amorphous InGaZnO4, Ga atom (bonded to 4 O; 3.45 Å from the defect) at an O vacancy (charge 0; the missing O was bonded to 1 In and 3 Zn; nearest metals In at 1.6 Å, Zn at 1.8 Å, Zn at 2.2 Å, Zn at 2.6 Å and In at 3.2 Å) by r²SCAN (remark: such values missed their lab check; a learned potential made the glass) => quadrupole coupling C_Q of ⁷¹Ga 17.8 MHz, field-gradient asymmetry η 0.46